Relaxed structures from a DFT study of an O vacancy near the interface of SiO2 on relaxed Si0.25Ge0.75(001)

They can include metastable forms and reference structures, such as a clean host or a free molecule. Learned potentials proposed many of the starting structures, and made any amorphous part.

A periodic cell (Ge70H4O71Si66, charge +1, net moment 1 μB), relaxed in r2SCAN:
211
Lattice="11.2212 0 0 0 11.2212 0 0.0683 0.5976 30.4881" pbc="T T T"
O 10.655 5.504 0.127
O 0.044 0.248 0.254
O 3.551 11.147 0.389
Ge 6.691 1.199 0.5
Ge 1.691 7.456 0.511
O 5.357 9.318 0.479
Si 4.813 4.826 0.721
Si 6.678 6.402 0.728
Si 0.994 1.489 0.801
Si 10.129 10.391 0.793
Si 9.637 4.484 0.885
Si 5.891 8.385 1.731
Si 2.785 0.397 1.816
Ge 5.689 2.952 1.942
Ge 2.933 5.828 1.876
Ge 8.385 0.208 2.008
Ge 0.097 8.658 1.966
Ge 11.039 3.015 2.095
Ge 8.323 5.761 2.307
Ge 4.203 1.605 3.33
Ge 1.462 4.401 3.308
Ge 4.319 7.274 3.297
Ge 7.084 9.831 3.307
Ge 1.592 10.045 3.308
Ge 9.872 7.269 3.422
Ge 9.727 1.59 3.534
Ge 7.037 4.206 3.592
Si 2.841 3.009 4.744
Si 2.925 8.633 4.74
Ge 5.619 11.31 4.685
Ge 0.057 0.138 4.76
Ge 0.048 5.781 4.769
Ge 5.588 5.751 4.797
Si 8.495 8.618 4.823
Si 8.454 2.948 4.992
Ge 1.455 1.605 6.135
Ge 1.488 7.225 6.117
Ge 7.079 7.176 6.146
Si 4.249 9.979 6.149
Ge 7.015 1.494 6.193
Si 4.188 4.364 6.168
Si 9.879 4.386 6.204
Si 9.873 9.979 6.176
Ge 2.866 0.162 7.542
Ge 5.646 8.598 7.54
Ge 0.045 2.989 7.573
Ge 5.601 2.963 7.552
Ge 2.836 5.775 7.56
Ge 8.476 5.769 7.578
Ge 0.044 8.592 7.561
Ge 8.48 11.348 7.584
Ge 4.221 1.58 9.013
Ge 9.859 1.577 8.996
Ge 7.064 4.336 8.982
Ge 1.455 4.364 9.006
Ge 4.239 7.196 8.976
Ge 9.848 7.197 9.007
Ge 1.472 9.975 8.996
Ge 7.067 9.955 9
Si 2.859 2.996 10.398
Si 8.482 2.971 10.382
Ge 11.23 5.741 10.405
Ge 5.626 5.754 10.377
Si 2.872 8.585 10.39
Si 8.448 8.588 10.393
Ge 0.042 11.374 10.415
Ge 5.652 11.377 10.405
Si 9.822 9.96 11.74
Ge 1.481 1.61 11.8
Ge 7.098 1.598 11.79
Si 9.833 4.33 11.778
Si 4.227 4.366 11.766
Ge 1.463 7.158 11.759
Ge 7.044 7.183 11.771
Si 4.253 9.96 11.758
Ge 8.44 5.728 13.146
Ge 11.191 8.543 13.091
Ge 0.032 3.006 13.214
Ge 5.669 3.052 13.159
Ge 2.839 5.714 13.201
Ge 5.603 8.573 13.193
Ge 2.922 11.381 13.155
Ge 8.498 11.361 13.184
Ge 1.403 9.954 14.423
Ge 4.36 1.6 14.58
Ge 9.857 1.595 14.631
Ge 9.844 7.095 14.564
Ge 4.151 7.184 14.632
Ge 7.103 9.919 14.589
Ge 1.457 4.342 14.723
Ge 7.014 4.46 14.674
Si 2.676 8.59 15.92
Si 2.889 2.861 16.032
Si 8.441 3.016 15.973
Si 8.521 8.531 15.956
Ge 0.095 11.343 15.957
Ge 5.782 11.368 16.013
Ge 0.035 5.821 16.137
Ge 5.582 5.918 16.131
Ge 3.789 10.363 17.03
Si 2.055 0.85 17.127
Si 10.326 9.521 17.136
Si 4.28 4.285 17.345
Si 0.85 7.836 17.271
Si 7.251 1.56 17.357
Si 7.062 7.385 17.444
Ge 9.916 4.197 17.47
H 10.93 3.151 17.956
O 8.466 0.95 18.323
O 7.731 6.257 18.399
Si 5.556 2.665 18.526
O 3.321 5.086 18.461
O 6.497 8.534 18.496
H 3.981 10.001 18.5
O 9.925 9.974 18.678
O 1.883 0.795 18.792
O 1.044 7.692 18.924
O 4.4 1.578 18.972
Si 8.888 5.481 19.213
Si 9.028 11.106 19.406
O 0.905 5.181 19.596
Si 2.962 1.577 19.713
Si 2.409 4.621 19.714
O 2.331 3.041 19.832
O 9.955 6.589 19.754
O 6.173 3.222 19.92
Si 0.336 6.657 19.947
Si 6.665 9.184 19.971
O 7.709 10.409 20.036
O 8.168 4.814 20.518
O 5.225 9.73 20.515
O 9.945 0.595 20.564
Si 6.693 4.314 20.963
O 5.616 5.521 21.009
O 3.007 5.146 21.112
O 7.184 8.076 21.057
O 3.204 1.011 21.197
O 3.949 7.557 21.238
O 0.675 7.022 21.482
Si 4.228 6.024 21.649
Si 4.412 9.022 21.731
Si 10.554 11.453 22.027
O 3.108 9.843 22.201
O 0.946 11.516 22.22
O 10.147 9.915 22.287
O 6.771 3.565 22.384
Si 2.55 11.36 22.371
Si 6.943 8.069 22.659
O 5.508 8.804 22.941
Si 0.451 6.723 23.043
O 9.87 1.179 23.151
O 6.952 6.545 23.188
O 4.222 5.871 23.261
O 11.001 5.278 23.365
O 8.11 8.822 23.47
O 10.595 7.747 23.649
Si 9.701 9.059 23.565
O 3.07 0.626 23.834
O 1.85 6.886 23.833
Si 6.496 3.119 23.895
O 5.161 2.227 24.068
O 7.702 2.156 24.346
Si 3.201 6.265 24.449
Si 9.282 1.896 24.471
O 10.034 3.286 24.703
Si 10.156 4.885 24.691
Si 7.148 5.918 24.667
O 6.402 4.479 24.788
O 8.729 5.635 24.834
Si 4.069 1.359 24.869
O 9.952 9.824 24.963
O 2.884 4.934 25.295
O 3.905 7.362 25.409
O 6.532 7.006 25.727
O 9.47 0.968 25.808
O 3.175 2.359 25.765
Si 8.924 10.647 25.917
O 4.753 11.533 25.932
O 11.004 5.293 26.003
Si 3.244 3.835 26.4
Si 5.151 7.552 26.423
O 5.13 9.119 26.894
O 4.663 4.098 27.114
Si 4.534 10.583 27.222
O 9.069 9.995 27.396
O 2.856 10.533 27.415
O 2.158 3.875 27.578
Si 10.725 5.22 27.58
O 1.151 1.451 27.766
O 4.945 6.657 27.753
Si 1.489 11.158 27.824
O 9.22 5.708 27.925
O 10.906 3.689 28.158
Si 5.239 5.127 28.215
O 0.35 10.164 28.155
O 6.818 4.79 28.298
O 0.594 6.207 28.268
Si 1.119 2.994 28.392
Si 10.044 9.672 28.618
O 5.032 11.162 28.652
Si 8.066 5.491 29.04
O 10.269 8.146 29.01
Si 0.195 7.108 29.562
H 7.41 2.335 29.717
O 4.542 4.939 29.658
O 7.512 6.877 29.716
O 1.572 2.841 29.914
O 9.508 10.496 29.873
O 8.678 4.52 30.202
Si 5.109 11.36 30.305
H 2.71 9.099 30.4

A periodic cell (Ge70H4O71Si66, charge +1, net moment 1 μB), relaxed in r2SCAN:
211
Lattice="11.2212 0 0 0 11.2212 0 0.0683 0.5976 30.4881" pbc="T T T"
O 10.523 5.66 0.124
H 2.828 8.313 0.063
O 11.071 0.398 0.403
Ge 6.619 1.144 0.426
O 5.337 9.286 0.426
Ge 1.754 7.351 0.55
O 3.524 11.106 0.461
Si 4.807 4.788 0.704
Si 6.675 6.377 0.71
Si 10.076 10.366 0.713
Si 0.958 1.528 0.795
Si 9.626 4.531 0.879
Si 5.85 8.363 1.686
Si 2.724 0.38 1.826
Ge 8.302 0.138 1.933
Ge 5.668 2.901 1.91
Ge 2.933 5.739 1.924
Ge 0.097 8.63 1.907
Ge 11.048 3.076 2.096
Ge 8.288 5.751 2.327
Ge 4.16 1.597 3.319
Ge 4.298 7.244 3.283
Ge 7.03 9.806 3.285
Ge 1.547 10.017 3.29
Ge 9.687 1.57 3.429
Ge 1.453 4.385 3.362
Ge 9.859 7.272 3.39
Ge 7.001 4.171 3.569
Ge 0.012 0.133 4.719
Si 2.898 8.612 4.727
Ge 5.581 11.296 4.674
Si 2.826 2.985 4.774
Ge 5.57 5.738 4.794
Ge 0.022 5.788 4.777
Si 8.467 8.608 4.803
Si 8.436 2.908 4.953
Ge 1.423 1.573 6.122
Ge 1.468 7.22 6.115
Ge 7.067 7.157 6.131
Si 4.222 9.959 6.133
Si 9.844 9.976 6.148
Ge 6.993 1.474 6.17
Si 4.174 4.356 6.169
Si 9.853 4.359 6.173
Ge 5.629 8.582 7.535
Ge 2.841 11.361 7.542
Ge 0.025 2.973 7.565
Ge 5.589 2.951 7.554
Ge 8.46 5.748 7.572
Ge 2.819 5.768 7.568
Ge 0.021 8.595 7.556
Ge 8.457 11.335 7.581
Ge 4.201 1.566 9
Ge 9.837 1.568 8.985
Ge 7.05 4.325 8.978
Ge 1.435 4.352 8.996
Ge 4.222 7.19 8.972
Ge 9.831 7.185 8.991
Ge 7.047 9.943 8.991
Ge 1.45 9.964 8.995
Si 2.844 2.987 10.402
Si 8.468 2.962 10.39
Ge 5.612 5.747 10.385
Ge 11.216 5.736 10.408
Si 2.854 8.578 10.4
Si 8.433 8.577 10.394
Ge 0.025 11.371 10.42
Ge 5.636 11.37 10.41
Si 9.806 9.953 11.737
Ge 1.464 1.605 11.799
Ge 7.082 1.593 11.792
Si 9.82 4.325 11.779
Si 4.214 4.36 11.767
Ge 1.452 7.149 11.76
Ge 7.031 7.177 11.773
Si 4.238 9.955 11.758
Ge 11.181 8.539 13.099
Ge 11.244 3.006 13.226
Ge 5.661 3.052 13.174
Ge 2.83 5.71 13.212
Ge 8.425 5.721 13.157
Ge 5.59 8.57 13.201
Ge 2.912 11.383 13.162
Ge 8.486 11.357 13.192
Ge 1.395 9.954 14.421
Ge 4.348 1.601 14.589
Ge 9.845 1.594 14.639
Ge 9.835 7.087 14.566
Ge 4.142 7.183 14.641
Ge 7.09 9.916 14.592
Ge 1.452 4.339 14.733
Ge 7.002 4.462 14.696
Si 2.67 8.597 15.923
Si 2.893 2.871 16.049
Si 8.44 3.021 15.994
Si 8.511 8.525 15.952
Ge 0.09 11.342 15.957
Ge 5.77 11.368 16.019
Ge 11.248 5.817 16.144
Ge 5.568 5.926 16.157
Ge 3.78 10.367 17.044
Si 2.05 0.86 17.128
Si 10.316 9.515 17.125
Si 0.844 7.839 17.264
Si 7.238 1.558 17.361
Si 4.269 4.301 17.392
Ge 9.927 4.196 17.497
Si 7.068 7.385 17.46
H 10.956 3.152 17.953
O 8.462 0.926 18.288
O 7.746 6.232 18.373
O 3.293 5.092 18.491
O 6.528 8.528 18.516
H 3.985 10.003 18.511
Si 5.559 2.674 18.559
O 9.906 9.95 18.659
O 1.864 0.815 18.781
O 1.046 7.718 18.907
O 4.37 1.616 18.976
Si 8.904 5.497 19.23
Si 9.035 11.104 19.396
Si 2.93 1.599 19.723
O 0.904 5.244 19.68
O 9.955 6.632 19.736
O 2.282 3.057 19.841
Si 2.393 4.642 19.769
O 6.238 3.187 19.934
Si 0.331 6.731 19.98
Si 6.691 9.177 20.001
O 7.716 10.419 20.036
O 9.993 0.615 20.491
O 8.19 4.826 20.524
O 5.239 9.703 20.519
Si 6.738 4.278 21.001
O 5.624 5.449 21.043
O 7.22 8.072 21.078
O 3.183 1 21.181
O 3.025 5.13 21.158
O 4.002 7.521 21.274
O 0.64 7.21 21.481
Si 4.259 5.988 21.708
Si 4.441 9 21.755
Si 10.555 11.505 21.992
O 3.136 9.826 22.197
O 0.95 11.422 22.185
O 9.96 10.044 22.302
O 6.875 3.517 22.401
Si 2.555 11.335 22.368
Si 6.969 8.04 22.687
O 9.976 1.371 23.024
O 5.543 8.804 22.955
Si 0.482 6.96 23.07
O 6.915 6.505 23.185
O 4.243 5.834 23.318
O 10.977 5.549 23.376
O 8.135 8.72 23.535
Si 9.659 9.22 23.654
O 3.098 0.648 23.797
O 1.93 6.994 23.772
O 10.768 8.065 23.751
Si 6.604 3.056 23.92
O 5.225 2.227 24.05
O 7.767 2.029 24.354
Si 9.39 2.002 24.393
O 9.882 3.518 24.448
Si 3.195 6.292 24.467
Si 10.14 5.066 24.671
Si 7.17 5.938 24.685
Si 4.098 1.383 24.838
O 6.58 4.427 24.809
O 8.767 5.887 24.9
O 9.776 10.09 24.969
O 2.781 4.988 25.313
O 3.889 7.363 25.452
O 9.849 1.236 25.732
O 3.206 2.427 25.677
O 6.489 6.985 25.734
O 4.763 11.57 25.913
O 11.015 5.264 26.017
Si 9.319 10.967 26.29
Si 3.222 3.867 26.375
Si 5.144 7.578 26.444
O 5.13 9.145 26.866
O 4.653 4.196 27.051
O 2.757 10.441 27.116
Si 4.402 10.567 27.136
O 11.124 10.417 27.221
O 2.185 3.823 27.59
Si 10.751 5.088 27.588
O 1.29 1.371 27.746
O 4.971 6.713 27.808
Si 1.41 11.008 27.768
O 9.267 5.64 27.96
O 10.913 3.539 28.09
Si 5.235 5.161 28.199
Si 1.151 2.866 28.339
O 6.811 4.79 28.312
O 0.658 5.974 28.361
O 4.811 11.133 28.623
O 10.658 8.194 28.785
Si 10.813 9.776 28.751
Si 8.082 5.46 29.04
O 1.107 10.285 29.213
Si 0.306 7.022 29.534
O 4.528 4.932 29.643
H 7.374 2.331 29.689
O 7.541 6.853 29.728
O 9.693 10.449 29.694
O 1.542 2.818 29.903
O 8.678 4.498 30.23
Si 5.011 11.312 30.242

A periodic cell (Ge70H4O71Si66, charge +2, net moment 2 μB), relaxed in r2SCAN:
211
Lattice="11.2212 0 0 0 11.2212 0 0.0683 0.5976 30.4881" pbc="T T T"
O 10.662 5.513 0.133
O 0.042 0.251 0.265
O 3.558 11.142 0.395
Ge 6.691 1.196 0.487
Ge 1.693 7.456 0.498
O 5.364 9.316 0.471
Si 4.814 4.824 0.712
Si 6.684 6.397 0.722
Si 0.997 1.491 0.792
Si 10.128 10.389 0.785
Si 9.643 4.486 0.874
Si 5.894 8.385 1.722
Si 2.788 0.396 1.812
Ge 5.69 2.949 1.934
Ge 2.932 5.828 1.867
Ge 8.383 0.208 2.001
Ge 0.1 8.654 1.958
Ge 11.044 3.018 2.089
Ge 8.328 5.758 2.303
Ge 4.204 1.608 3.322
Ge 1.464 4.404 3.298
Ge 4.315 7.276 3.285
Ge 7.087 9.833 3.299
Ge 1.59 10.044 3.298
Ge 9.872 7.27 3.411
Ge 9.726 1.593 3.519
Ge 7.038 4.205 3.58
Si 2.843 3.013 4.74
Si 2.924 8.633 4.737
Ge 5.621 11.311 4.682
Ge 0.058 0.141 4.753
Ge 0.049 5.783 4.765
Ge 5.587 5.758 4.79
Si 8.495 8.619 4.82
Si 8.453 2.948 4.989
Ge 1.457 1.606 6.125
Ge 1.49 7.225 6.108
Ge 7.081 7.175 6.137
Si 4.251 9.979 6.14
Ge 7.017 1.492 6.185
Si 4.193 4.366 6.157
Si 9.88 4.386 6.193
Si 9.876 9.98 6.164
Ge 2.869 0.163 7.543
Ge 5.648 8.598 7.544
Ge 0.048 2.989 7.575
Ge 5.603 2.965 7.556
Ge 2.84 5.776 7.563
Ge 8.477 5.77 7.58
Ge 0.047 8.594 7.563
Ge 8.483 11.346 7.587
Ge 4.223 1.579 9.008
Ge 9.861 1.579 8.99
Ge 7.067 4.337 8.978
Ge 1.459 4.364 9
Ge 4.241 7.197 8.971
Ge 9.851 7.197 9.001
Ge 1.475 9.975 8.99
Ge 7.069 9.955 8.995
Si 2.861 2.995 10.408
Si 8.484 2.971 10.392
Ge 11.235 5.743 10.413
Ge 5.629 5.756 10.389
Si 2.873 8.586 10.4
Si 8.451 8.588 10.402
Ge 0.046 11.376 10.422
Ge 5.656 11.378 10.415
Si 9.826 9.961 11.739
Ge 1.483 1.608 11.803
Ge 7.101 1.598 11.794
Si 9.838 4.331 11.779
Si 4.23 4.365 11.769
Ge 1.468 7.157 11.761
Ge 7.049 7.184 11.775
Si 4.257 9.959 11.759
Ge 11.195 8.544 13.105
Ge 0.035 3.007 13.227
Ge 5.673 3.052 13.174
Ge 2.841 5.713 13.215
Ge 8.445 5.728 13.159
Ge 5.605 8.574 13.207
Ge 2.926 11.38 13.167
Ge 8.503 11.361 13.196
Ge 1.41 9.952 14.429
Ge 4.364 1.597 14.588
Ge 9.863 1.593 14.641
Ge 9.85 7.094 14.573
Ge 4.153 7.184 14.641
Ge 7.109 9.918 14.596
Ge 1.46 4.341 14.735
Ge 7.02 4.46 14.686
Si 2.681 8.591 15.932
Si 2.896 2.858 16.042
Si 8.449 3.018 15.986
Si 8.525 8.529 15.966
Ge 0.102 11.339 15.967
Ge 5.788 11.366 16.023
Ge 5.584 5.917 16.142
Ge 0.036 5.819 16.152
Ge 3.796 10.361 17.042
Si 2.063 0.847 17.138
Si 10.328 9.52 17.148
Si 0.854 7.838 17.283
Si 7.256 1.56 17.366
Si 4.282 4.286 17.357
Ge 9.921 4.194 17.49
Si 7.063 7.385 17.453
H 10.94 3.147 17.96
O 8.474 0.948 18.32
O 7.736 6.248 18.392
Si 5.559 2.665 18.539
O 3.316 5.091 18.457
O 6.499 8.534 18.497
H 3.993 9.998 18.509
O 9.925 9.973 18.684
O 1.888 0.789 18.798
O 1.05 7.697 18.93
O 4.4 1.581 18.978
Si 8.891 5.487 19.225
Si 9.028 11.107 19.415
O 0.902 5.187 19.593
Si 2.961 1.581 19.722
Si 2.405 4.625 19.715
O 9.957 6.602 19.747
O 2.325 3.044 19.817
O 6.194 3.224 19.918
Si 0.338 6.663 19.955
Si 6.663 9.185 19.976
O 7.702 10.413 20.031
O 8.171 4.825 20.528
O 5.22 9.727 20.51
O 9.944 0.596 20.567
Si 6.696 4.318 20.971
O 5.612 5.518 21.003
O 3.006 5.143 21.111
O 7.185 8.077 21.057
O 3.201 1.02 21.205
O 3.946 7.556 21.232
O 0.675 7.025 21.486
Si 4.226 6.024 21.649
Si 4.407 9.02 21.73
Si 10.552 11.453 22.033
O 3.103 9.844 22.193
O 0.943 11.517 22.22
O 10.144 9.914 22.289
O 6.772 3.566 22.387
Si 2.546 11.359 22.374
Si 6.941 8.068 22.66
O 5.504 8.803 22.937
Si 0.45 6.723 23.048
O 9.866 1.178 23.155
O 6.949 6.543 23.185
O 4.222 5.873 23.26
O 10.999 5.277 23.361
O 8.106 8.821 23.471
Si 9.697 9.057 23.567
O 10.592 7.746 23.652
O 3.068 0.62 23.837
O 1.849 6.885 23.836
Si 6.494 3.118 23.899
O 5.156 2.229 24.066
O 7.698 2.155 24.351
Si 3.2 6.264 24.448
Si 9.279 1.896 24.475
O 10.032 3.284 24.706
Si 10.154 4.883 24.687
Si 7.147 5.917 24.665
O 6.399 4.48 24.79
O 8.728 5.634 24.833
Si 4.069 1.357 24.866
O 9.947 9.823 24.966
O 2.886 4.928 25.29
O 3.904 7.358 25.413
O 6.533 7.006 25.727
O 9.466 0.968 25.812
O 3.174 2.352 25.769
Si 8.915 10.648 25.914
O 4.759 11.531 25.927
O 11.005 5.292 25.999
Si 3.244 3.831 26.395
Si 5.152 7.55 26.421
O 5.13 9.116 26.895
O 4.662 4.094 27.113
Si 4.532 10.58 27.211
O 9.057 9.993 27.395
O 2.853 10.531 27.399
O 2.157 3.876 27.574
Si 10.726 5.218 27.572
O 1.143 1.449 27.759
O 4.949 6.657 27.755
Si 1.482 11.156 27.794
O 9.222 5.71 27.924
O 0.347 10.163 28.146
O 10.904 3.691 28.16
Si 5.239 5.125 28.208
O 6.817 4.784 28.303
O 0.594 6.205 28.266
Si 1.118 2.993 28.382
Si 10.041 9.673 28.608
O 5.022 11.159 28.647
Si 8.067 5.489 29.032
O 10.267 8.15 29.013
Si 0.193 7.109 29.552
H 7.419 2.347 29.716
O 4.541 4.938 29.656
O 7.515 6.875 29.715
O 1.572 2.837 29.907
O 9.51 10.497 29.869
O 8.682 4.522 30.2
Si 5.109 11.356 30.292
H 2.718 9.104 30.408

A periodic cell (Ge70H4O71Si66, charge +2), relaxed in r2SCAN:
211
Lattice="11.2212 0 0 0 11.2212 0 0.0683 0.5976 30.4881" pbc="T T T"
O 10.665 5.513 0.134
O 0.04 0.251 0.267
O 3.559 11.143 0.396
Ge 6.692 1.195 0.487
Ge 1.694 7.457 0.497
O 5.364 9.316 0.472
Si 4.815 4.824 0.712
Si 6.685 6.398 0.721
Si 0.997 1.491 0.791
Si 10.127 10.388 0.785
Si 9.644 4.487 0.873
Si 5.894 8.385 1.722
Si 2.788 0.397 1.811
Ge 5.692 2.949 1.933
Ge 2.932 5.828 1.867
Ge 8.382 0.208 2.002
Ge 0.101 8.655 1.959
Ge 11.044 3.019 2.09
Ge 8.329 5.759 2.302
Ge 4.205 1.609 3.322
Ge 1.465 4.404 3.297
Ge 4.316 7.275 3.284
Ge 7.087 9.832 3.299
Ge 1.592 10.044 3.298
Ge 9.873 7.271 3.41
Ge 9.726 1.593 3.518
Ge 7.039 4.205 3.578
Si 2.844 3.012 4.741
Si 2.925 8.633 4.737
Ge 5.621 11.311 4.682
Ge 0.059 0.141 4.753
Ge 0.05 5.783 4.765
Ge 5.588 5.758 4.79
Si 8.496 8.618 4.821
Si 8.454 2.948 4.99
Ge 1.458 1.606 6.126
Ge 1.491 7.225 6.108
Ge 7.081 7.175 6.138
Si 4.252 9.978 6.14
Ge 7.017 1.492 6.185
Si 4.194 4.366 6.157
Si 9.881 4.385 6.193
Si 9.876 9.98 6.164
Ge 2.869 0.162 7.544
Ge 5.649 8.598 7.545
Ge 0.049 2.989 7.575
Ge 5.603 2.965 7.557
Ge 2.841 5.776 7.563
Ge 8.477 5.769 7.581
Ge 0.048 8.593 7.563
Ge 8.484 11.345 7.587
Ge 4.224 1.579 9.008
Ge 9.861 1.578 8.99
Ge 7.068 4.336 8.978
Ge 1.46 4.364 9
Ge 4.242 7.196 8.972
Ge 9.851 7.197 9.001
Ge 1.476 9.975 8.99
Ge 7.07 9.954 8.996
Si 2.861 2.995 10.409
Si 8.485 2.971 10.393
Ge 11.235 5.743 10.413
Ge 5.629 5.755 10.39
Si 2.873 8.585 10.4
Si 8.451 8.587 10.402
Ge 0.046 11.376 10.423
Ge 5.656 11.378 10.416
Si 9.827 9.96 11.739
Ge 1.483 1.608 11.803
Ge 7.101 1.598 11.794
Si 9.839 4.331 11.78
Si 4.23 4.365 11.77
Ge 1.469 7.156 11.761
Ge 7.049 7.183 11.776
Si 4.258 9.958 11.759
Ge 11.196 8.543 13.105
Ge 0.035 3.007 13.228
Ge 5.674 3.052 13.175
Ge 2.842 5.713 13.216
Ge 8.445 5.728 13.16
Ge 5.605 8.573 13.208
Ge 2.927 11.38 13.167
Ge 8.503 11.36 13.197
Ge 1.411 9.952 14.43
Ge 4.364 1.596 14.589
Ge 9.864 1.592 14.642
Ge 9.85 7.093 14.573
Ge 4.153 7.184 14.641
Ge 7.11 9.917 14.596
Ge 1.461 4.34 14.735
Ge 7.02 4.46 14.687
Si 2.681 8.591 15.933
Si 2.896 2.858 16.043
Si 8.45 3.017 15.988
Si 8.526 8.529 15.966
Ge 0.103 11.339 15.967
Ge 5.788 11.366 16.024
Ge 5.585 5.917 16.143
Ge 0.036 5.818 16.153
Ge 3.796 10.361 17.043
Si 2.063 0.847 17.138
Si 10.329 9.519 17.148
Si 0.854 7.838 17.283
Si 7.256 1.559 17.367
Si 4.282 4.286 17.359
Ge 9.922 4.194 17.491
Si 7.064 7.385 17.454
H 10.941 3.146 17.96
O 8.474 0.947 18.32
O 7.737 6.247 18.391
Si 5.559 2.665 18.541
O 3.315 5.091 18.458
O 6.501 8.534 18.497
H 3.993 9.997 18.51
O 9.925 9.973 18.683
O 1.887 0.789 18.797
O 1.051 7.697 18.93
O 4.399 1.581 18.977
Si 8.891 5.487 19.226
Si 9.029 11.107 19.416
O 0.901 5.188 19.594
Si 2.961 1.581 19.722
Si 2.404 4.625 19.716
O 9.957 6.602 19.747
O 2.325 3.044 19.816
O 6.196 3.219 19.92
Si 0.338 6.664 19.956
Si 6.665 9.184 19.978
O 7.704 10.411 20.033
O 8.171 4.823 20.528
O 5.222 9.726 20.511
O 9.946 0.597 20.566
Si 6.697 4.316 20.972
O 5.612 5.516 20.999
O 3.006 5.142 21.111
O 7.186 8.074 21.056
O 3.202 1.02 21.205
O 3.948 7.554 21.233
O 0.675 7.03 21.486
Si 4.228 6.022 21.649
Si 4.41 9.019 21.731
Si 10.552 11.454 22.034
O 3.107 9.843 22.194
O 0.945 11.513 22.218
O 10.138 9.917 22.29
O 6.772 3.567 22.389
Si 2.547 11.358 22.375
Si 6.942 8.063 22.66
O 5.508 8.801 22.937
Si 0.454 6.73 23.049
O 9.871 1.184 23.153
O 6.947 6.538 23.184
O 4.225 5.868 23.259
O 10.999 5.284 23.36
O 8.111 8.809 23.471
Si 9.698 9.061 23.572
O 10.606 7.757 23.659
O 3.068 0.622 23.837
O 1.856 6.885 23.832
Si 6.496 3.118 23.901
O 5.158 2.23 24.066
O 7.702 2.157 24.351
Si 3.204 6.262 24.447
Si 9.282 1.898 24.474
O 10.034 3.289 24.7
Si 10.155 4.887 24.685
Si 7.148 5.917 24.665
O 6.402 4.479 24.794
O 8.73 5.638 24.832
Si 4.071 1.357 24.866
O 9.944 9.829 24.97
O 2.886 4.928 25.29
O 3.907 7.357 25.411
O 6.535 7.006 25.727
O 9.477 0.975 25.816
O 3.175 2.352 25.768
Si 8.9 10.657 25.911
O 4.759 11.532 25.926
O 11.006 5.295 25.997
Si 3.245 3.83 26.395
Si 5.154 7.551 26.421
O 5.129 9.115 26.897
O 4.662 4.094 27.113
Si 4.533 10.58 27.21
O 9.058 9.997 27.394
O 2.854 10.533 27.398
O 2.157 3.876 27.574
Si 10.726 5.22 27.571
O 1.141 1.449 27.757
O 4.952 6.656 27.755
Si 1.482 11.156 27.792
O 9.223 5.712 27.923
O 0.348 10.163 28.15
O 10.905 3.693 28.159
Si 5.24 5.125 28.207
O 6.818 4.784 28.303
O 0.594 6.208 28.265
Si 1.117 2.992 28.379
Si 10.04 9.675 28.607
O 5.022 11.16 28.647
Si 8.068 5.49 29.03
O 10.267 8.152 29.017
Si 0.193 7.111 29.552
H 7.42 2.344 29.717
O 4.542 4.938 29.656
O 7.515 6.875 29.715
O 1.57 2.836 29.905
O 9.508 10.498 29.87
O 8.683 4.524 30.199
Si 5.109 11.355 30.291
H 2.722 9.104 30.411
